Within r2SCAN meta-GGA, Na2CaV4O12 [#125] is found to have a bulk over shear modulus of 1.64, a longitudinal sound speed of 5.44 km/s, a transverse sound speed of 3.15 km/s, a mean sound speed of 3.50 km/s, a Debye temperature of 433 K and a minimum lattice thermal conductivity of 1.1 W/(m K).

Within r²SCAN+rVV10, LiBC2O4F2·2H2O [#14] is found to have an electron density of states mass of 7.5 m_e, an effective density of conduction states at 300 K of 5.2e+20 per cm³, a distance to the next conduction band of 0.00 eV, a hole mass of 18 m_e, a hole density of states mass of 12 m_e and an effective density of valence states at 300 K of 9.9e+20 per cm³.

Within r2SCAN meta-GGA, PrRh6Ge4 [#187] is found to have a unscreened plasma energy of free electrons of 3.15 eV, a least unscreened plasma energy over polarisations of 2.90 eV, a lowest plasmon of 18.38 eV, a sunlight absorbed by an opaque piece of 45 %, a daylight through a 10 nm film of 22 % and a width of hyperbolic range of 0.00 eV.

Within r2SCAN meta-GGA, Li2Sc2HfS6 [#12] is found to have an electron density of states mass of 1.6 m_e, an effective density of conduction states at 300 K of 5.1e+19 per cm³, a distance to the next conduction band of 0.35 eV, a hole mass of 0.71 m_e, a hole density of states mass of 1.7 m_e and an effective density of valence states at 300 K of 5.3e+19 per cm³.

Na2Ra4W2O11 [#38] was studied in r2SCAN meta-GGA, where its mean Bader basin volume (Na) equals 8.5 Å³, its mean Bader basin volume (Ra) equals 27.1 Å³, its mean Bader basin volume (W) equals 9.4 Å³ and its mean Bader basin volume (O) equals 15.3 Å³.

Within r²SCAN+rVV10, europium-151 Mössbauer spectra of FrEuZnTe3 [#63] is found to have an isomer shift against EuF3 (Eu) of -5.6 mm/s, a quadrupole coupling (Eu) of -0.69 mm/s, a field gradient Vzz (Eu) of -0.55 ×10²¹ V/m² and a field gradient's asymmetry (Eu) of 0.18.

Tin-119 Mössbauer spectra of PtSnSe [#29] was studied in r2SCAN meta-GGA, where its isomer shift against CaSnO3 or SnO2 (Sn) equals 1.92 mm/s, its quadrupole splitting (Sn) equals -1.71 mm/s, its field gradient Vzz (Sn) equals 20.6 ×10²¹ V/m² and its field gradient's asymmetry (Sn) equals 0.04.

Within r2SCAN meta-GGA, Ca3Au8Al3 [#12] is found to have a formation energy of -0.70 eV/atom.